Calculated properties

At the r2SCAN+rVV10 level, a Pca2_1 Hf₀.₅Zr₀.₅O₂ (011) slab in vacuum (4 cation layers) (polar c axis, alternating Hf/Zr planes, 1 × (F⁻ added to the positive face, O → F on the negative face) per 37 Å² surface cell) (remark: not checked against measurements) shows a mean bond distance from F to its 2 nearest-neighbor cations at the surface the polarization points away from of 2.20 Å, an avg. F Bader charge (bound to 2 cations, negative polar face) of -0.79 e, a mean bond distance from O to its 2 nearest-neighbor cations at the surface the polarization points away from of 2.01 Å, an avg. O Bader charge (bound to 2 cations, negative polar face) of -1.26 e, a mean bond distance from O to its 3 nearest-neighbor cations at the surface the polarization points away from of 2.11 Å and an avg. O Bader charge (bound to 3 cations, negative polar face) of -1.31 e.

According to LAK on r2SCAN geometries, an H atom (neighbours Ga at 1.58 Å (which has 3 O); nearest O at 2.79 and 2.94 Å) at an O vacancy holding one H (charge 0; as H on metal; the missing O was bonded to 3 Ga; nearest metals Ga at 1.9 Å, Ga at 2.0 Å, Ga at 2.4 Å, Ga at 3.4 Å and Ga at 3.6 Å) in Ga₂O₃ in the amorphous state (remark: a learned potential made the glass; it may ionize in a larger cell; this form is never the stable one in HSE06) has a Ns↑ − Ns↓ in the atom's PAW sphere of -0.015 electrons.

At the rev-vdW-DF2 level, cyclo-CCH(O)CH₂CH₂CHCH adsorbed on Ru(10-11) shows a net Bader charge of the adsorbate of -0.98 e, a ΔΦ upon adsorption (1 adsorbate per 0.93 nm²) of -0.97 eV and a highest unscaled harmonic adsorbate frequency ω_max of 2987 cm-1.

According to rev-vdW-DF2, the CH₃CN + O → CH₂CN + OH reaction with all species adsorbed on Ni(111) (remark: this method missed its lab check) has an activation barrier with respect to the separately adsorbed reactants of 1.31 eV.

According to DFT (r2SCAN), a Zn atom (neighbours O at 1.95, 2.11, 2.15, 2.26 and 2.38 Å; H at 1.76 Å; nearest metal Ga at 3.08 Å; 1.76 Å from the defect) at interstitial H (charge 0; as H on metal; nearest metals Zn at 1.8 Å, Ga at 2.6 Å, Ga at 2.7 Å, Ga at 2.9 Å and Zn at 3.1 Å) in amorphous In-Ga-Zn oxide (In:Ga:Zn = 2:3:1) (remark: a learned potential made the glass; the isotropic part lacks core polarization; this form is never the stable one in HSE06) has a contact hyperfine coupling to the Zn-67 nucleus of 22.7 MHz, a principal value of A(⁶⁷Zn) with the smallest magnitude of 11.3 MHz, a ⁶⁷Zn hyperfine principal value (intermediate in magnitude) of 17.2 MHz and a ⁶⁷Zn HFC tensor principal value of greatest magnitude of 39.6 MHz.

At the RPBE on rescaled r2SCAN geometries level, a free-standing [100] nanowire (d = 0.65 nm) of Nb (columbium) in Im-3m, #229 (6 atoms per unit cell, T = 300 K, transport along the wire axis) (remark: not checked against measurements; functionals differ widely on its moments; its moments gain little, and may vanish with more k-points) shows a ballistic conductance of 6.22 G₀, a G_ballistic/A of 1.44 ×10¹⁵ S/m², a ballistic conductance per unit area relative to bulk of 0.760 and a conductivity relative to bulk at the same constant relaxation time of 0.888.

According to r2SCAN on r2SCAN+rVV10 geometries, a Pca2_1 ZrO₂ (100) slab in vacuum (2 cation layers) (polar axis ∥ c, uncapped, with in-plane lattice relaxation, areas quoted as cut) (remark: not checked against measurements) has an E(parent bulk) − E(monoclinic P21/c bulk) of 50.0 meV per cation.

At the detailed balance with unit sticking on RPBE//rev-vdW-DF2 level, CH₃OH/ε-TaN(10-11) (N-terminated surface) (remark: the same calculation in rev-vdW-DF2 missed its lab check on binding energies) shows a log10(k_des/s⁻¹) at 200 °C of 8.0, a log10(k_des/s⁻¹) at 300 °C of 9.3 and a log10(k_des/s⁻¹) at 400 °C of 10.3.

At the RPBE//r2SCAN+rVV10 level, the reaction H2O(g) → O(surface) + H2(g) on Cu(110) surface carrying 5.6 adsorbed oxygen atoms per nm², with no termination before adsorption (surface area of 0.72 nm² per cell) (remark: r2SCAN+rVV10 missed its lab check; a rebuilt layer, which a real surface needn't reach) shows a ΔEr averaged over coverage from 0 to this value of 0.85 eV.

At the r2SCAN ΔSCF on r2SCAN+rVV10 geometries level, an F atom (bonded to W; accepting an H bond from O; one of 4 alike) of intact adsorbed WF6 on amorphous InGaZnO₄ with 6.9 OH groups/nm² (0.86 nm⁻² coverage) (remark: its lab check passed, but had no case like this; one small patch, and a learned potential made the glass; the surface is metastable, as it has a lower form; a bond of the surface opens) shows a BE(F 1s) relative to E_vac of the surface prior to adsorption (single-line experimental calibration) of 689.85 eV.

According to r2SCAN+rVV10, a Cl atom (in ClMoO2; bonded to Mo) of the adsorbed product of the step Si-H* + MoO2Cl2 → Si-MoO2Cl* + HCl on 2×1-reconstructed Si(100) slab with both atoms of every dimer singly H-terminated (0.85 nm⁻² coverage) (remark: the product may have lower forms) has a chlorine–molybdenum bond length of 2.26 Å and a height relative to the topmost heavy atom of the surface before adsorption of 2.8 Å.

According to r2SCAN+rVV10 on r2SCAN geometries, an extra Ca atom in amorphous sp²-bonded BN (Fermi level at mid-gap) (remark: not checked against measurements; the glass is a bond-switching model; no lower charge was tried; the guest binds to a flaw of the glass in some cells) has an energetically favored charge state of 0.00 e.

At the HSE06 + one-dimensional multiphonon theory level, Mg on Si's site next to a vacancy of C in 4H-SiC in P63mc (on the hexagonal site of C and the quasi-cubic site of Si, net spin 0 μB at charge 0 and 1 μB at charge -1) (remark: such values missed their lab check badly, and real capture can be far faster) shows an electron capture cross section by direct multiphonon emission at 300 K for the defect in charge state 0 of 1.7e-15 cm², an electron capture cross section by direct multiphonon emission at 150 K for the defect in charge state 0 of 1.7e-15 cm², an electron capture cross section by direct multiphonon emission at 450 K for the defect in charge state 0 of 2e-15 cm², a Cn (300 K, direct multiphonon capture, defect charge q = 0 before capture) of 3.3e-08 cm³/s and an activation energy of the electron capture cross-section near 300 K, charge state 0 of 0.01 eV.

According to CCSD(T)//ωB97X-D3(BJ), gaseous MgCl(NHMe) (name: chloro(methylamido)magnesium) (remark: not checked against measurements) has a vertical ionization potential of 8.46 eV, an adiabatic IP of 8.16 eV, a vertical electron affinity of 0.14 eV, an EA_adiab of 0.68 eV and a vertical detachment energy (VDE) of the anion of 1.38 eV.

According to rev-vdW-DF2 with spin-orbit coupling, the AbA CaC AcA CaC AbA polytype of 5-layer WSe₂ (atomic planes listed from the bottom, A/B/C for anions and a/b/c for cations) (remark: not checked against measurements) has an electrostatic potential offset of layer 2 relative to layer 1 (averaged over each layer's atoms, layers labelled from the bottom) of 60.1 mV, an electrostatic potential offset of layer 3 relative to layer 2 (averaged over each layer's atoms, layers labelled from the bottom) of 0.5 mV, an electrostatic potential offset of layer 4 relative to layer 3 (averaged over each layer's atoms, layers labelled from the bottom) of -0.5 mV and an electrostatic potential offset of layer 5 relative to layer 4 (averaged over each layer's atoms, layers labelled from the bottom) of -60.1 mV.

At the RPBE at r2SCAN's lattice level, the Al_Si-C_O complex in alpha-quartz silicon(IV) oxide (defect charge +1, C1 point symmetry) shows a bond length r(C–O) in the defect centre of 1.296 Å.